We ran DFT (r2SCAN) on Ag5Mg2Zn [No. 55] and found that its mean Bader basin volume (Mg) is 6.0 Å³, its mean Bader basin volume (Ag) is 21.7 Å³ and its mean Bader basin volume (Zn) is 16.3 Å³.

We ran DFT (r2SCAN) on SmHS [P-6m2] and found that its mean Bader basin volume (Sm) is 16.5 Å³, its mean Bader basin volume (H) is 7.3 Å³ and its mean Bader basin volume (S) is 25.0 Å³.

When CuRu5Zr6 [No. 71] is calculated with DFT (r2SCAN), the mean Bader basin volume (Zr) is 13.4 Å³, the mean Bader basin volume (Ru) is 22.1 Å³ and the mean Bader basin volume (Cu) is 16.7 Å³.

We ran DFT (r2SCAN) on As4SiSnZn2 [No. 82] and found that its mean Bader basin volume (Zn) is 16.0 Å³, its mean Bader basin volume (Sn) is 24.2 Å³, its mean Bader basin volume (Si) is 14.1 Å³ and its mean Bader basin volume (As) is 29.1 Å³.

When CuGa3Pd12 [No. 123] is calculated with DFT (r2SCAN), the mean Bader basin volume (Pd) is 15.5 Å³, the mean Bader basin volume (Cu) is 11.3 Å³ and the mean Bader basin volume (Ga) is 11.9 Å³.

When Br2ClCu2Rb [No. 63] is calculated with r2SCAN+rVV10, the mean Bader basin volume (Rb) is 27.8 Å³, the mean Bader basin volume (Cu) is 14.2 Å³, the mean Bader basin volume (Br) is 36.3 Å³ and the mean Bader basin volume (Cl) is 25.6 Å³.

When BiHf8 [No. 139] is calculated with DFT (r2SCAN), the mean Bader basin volume (Hf) is 21.4 Å³ and the mean Bader basin volume (Bi) is 31.7 Å³.

We ran DFT (r2SCAN) on Au3Ca4Ge [No. 139] and found that its mean Bader basin volume (Ca) is 13.8 Å³, its mean Bader basin volume (Au) is 33.2 Å³ and its mean Bader basin volume (Ge) is 33.6 Å³.

We ran DFT (r2SCAN) on Y2GaSe [R-3m] and found that its mean Bader basin volume (Y) is 16.8 Å³, its mean Bader basin volume (Ga) is 34.3 Å³ and its mean Bader basin volume (Se) is 31.4 Å³.

When Ga3Y5 [No. 130] is calculated with DFT (r2SCAN), the mean Bader basin volume (Y) is 20.0 Å³ and the mean Bader basin volume (Ga) is 35.4 Å³.

When BiIn4Mg3 [No. 12] is calculated with DFT (r2SCAN), the mean Bader basin volume (Mg) is 8.9 Å³, the mean Bader basin volume (In) is 32.0 Å³ and the mean Bader basin volume (Bi) is 42.4 Å³.

When AlCa2FeO3P [No. 129] is calculated with DFT (r2SCAN), the mean Bader basin volume (Ca) is 11.7 Å³, the mean Bader basin volume (Fe) is 11.4 Å³, the mean Bader basin volume (Al) is 3.4 Å³, the mean Bader basin volume (P) is 22.2 Å³ and the mean Bader basin volume (O) is 14.0 Å³.

When MoSc5 [No. 8] is calculated with DFT (r2SCAN), the mean Bader basin volume (Sc) is 19.1 Å³ and the mean Bader basin volume (Mo) is 41.7 Å³.

When C12H20N10O6Zn [No. 2] is calculated with r2SCAN+rVV10, the mean Bader basin volume (Zn) is 8.9 Å³, the mean Bader basin volume (C) is 9.8 Å³, the mean Bader basin volume (O) is 17.7 Å³, the mean Bader basin volume (N) is 13.7 Å³ and the mean Bader basin volume (H) is 3.4 Å³.

When Ge3In6La7Ni5 [No. 174] is calculated with DFT (r2SCAN), the mean Bader basin volume (La) is 23.3 Å³, the mean Bader basin volume (Ni) is 18.5 Å³, the mean Bader basin volume (In) is 26.6 Å³ and the mean Bader basin volume (Ge) is 24.2 Å³.

When BCrV [No. 62] is calculated with DFT (r2SCAN), the mean Bader basin volume (V) is 9.2 Å³, the mean Bader basin volume (Cr) is 10.0 Å³ and the mean Bader basin volume (B) is 10.4 Å³.

When GeMoNb [No. 62] is calculated with DFT (r2SCAN), the mean Bader basin volume (Nb) is 15.2 Å³, the mean Bader basin volume (Mo) is 16.3 Å³ and the mean Bader basin volume (Ge) is 16.9 Å³.

When CuKNaO7P2 [No. 14] is calculated with r2SCAN+U, the mean Bader basin volume (K) is 19.7 Å³, the mean Bader basin volume (Na) is 8.6 Å³, the mean Bader basin volume (Cu) is 11.0 Å³, the mean Bader basin volume (P) is 2.9 Å³ and the mean Bader basin volume (O) is 16.8 Å³.

We ran DFT (r2SCAN) on PdZn2Zr [No. 216] and found that its mean Bader basin volume (Zr) is 13.9 Å³, its mean Bader basin volume (Pd) is 20.4 Å³ and its mean Bader basin volume (Zn) is 14.9 Å³.

We ran r2SCAN+rVV10 on Br6CaI2Sr3 [No. 12] and found that its mean Bader basin volume (Sr) is 19.9 Å³, its mean Bader basin volume (Ca) is 14.1 Å³, its mean Bader basin volume (I) is 56.1 Å³ and its mean Bader basin volume (Br) is 44.8 Å³.

We ran r2SCAN+rVV10 on C18H15Cl2N3O2 [No. 2] and found that its mean Bader basin volume (C) is 9.7 Å³, its mean Bader basin volume (H) is 6.2 Å³, its mean Bader basin volume (O) is 16.7 Å³, its mean Bader basin volume (N) is 11.9 Å³ and its mean Bader basin volume (Cl) is 30.5 Å³.

We ran r2SCAN+rVV10 on AgCl4CsTl [No. 63] and found that its mean Bader basin volume (Cs) is 35.9 Å³, its mean Bader basin volume (Tl) is 33.5 Å³, its mean Bader basin volume (Ag) is 15.4 Å³ and its mean Bader basin volume (Cl) is 29.7 Å³.

When Pt2Ag5 [C2/m] is calculated with DFT (r2SCAN), the mean Bader basin volume (Pt) is 18.7 Å³ and the mean Bader basin volume (Ag) is 15.7 Å³.

When C7H15ClN2O [P21] is calculated with r2SCAN+rVV10, the mean Bader basin volume (C) is 8.5 Å³, the mean Bader basin volume (H) is 5.7 Å³, the mean Bader basin volume (O) is 16.9 Å³, the mean Bader basin volume (N) is 15.7 Å³ and the mean Bader basin volume (Cl) is 33.4 Å³.

When SSbSc2 [No. 166] is calculated with DFT (r2SCAN), the mean Bader basin volume (Sc) is 11.6 Å³, the mean Bader basin volume (Sb) is 35.3 Å³ and the mean Bader basin volume (S) is 26.7 Å³.

When CFeNiSc2 [No. 123] is calculated with DFT (r2SCAN), the mean Bader basin volume (Sc) is 10.8 Å³, the mean Bader basin volume (Fe) is 15.5 Å³, the mean Bader basin volume (Ni) is 23.5 Å³ and the mean Bader basin volume (C) is 12.7 Å³.

When BaCaP2Pd2 [No. 164] is calculated with DFT (r2SCAN), the mean Bader basin volume (Ba) is 25.9 Å³, the mean Bader basin volume (Ca) is 13.5 Å³, the mean Bader basin volume (Pd) is 22.6 Å³ and the mean Bader basin volume (P) is 23.9 Å³.

We ran DFT (r2SCAN) on F3HPb [No. 11] and found that its mean Bader basin volume (Pb) is 19.9 Å³, its mean Bader basin volume (H) is 0.8 Å³ and its mean Bader basin volume (F) is 13.9 Å³.

When LiSrGaP2 [C2/m] is calculated with DFT (r2SCAN), the mean Bader basin volume (Li) is 3.3 Å³, the mean Bader basin volume (Sr) is 20.1 Å³, the mean Bader basin volume (Ga) is 15.5 Å³ and the mean Bader basin volume (P) is 33.0 Å³.

We ran DFT (r2SCAN) on Fe2Ir9Ru [No. 123] and found that its mean Bader basin volume (Fe) is 9.1 Å³, its mean Bader basin volume (Ru) is 12.2 Å³ and its mean Bader basin volume (Ir) is 15.1 Å³.

When IrLa4Rh2 [No. 43] is calculated with DFT (r2SCAN), the mean Bader basin volume (La) is 26.4 Å³, the mean Bader basin volume (Rh) is 31.8 Å³ and the mean Bader basin volume (Ir) is 30.7 Å³.

We ran r2SCAN+rVV10 on AuCaTe3Y [No. 12] and found that its mean Bader basin volume (Ca) is 15.1 Å³, its mean Bader basin volume (Y) is 16.1 Å³, its mean Bader basin volume (Au) is 27.1 Å³ and its mean Bader basin volume (Te) is 39.7 Å³.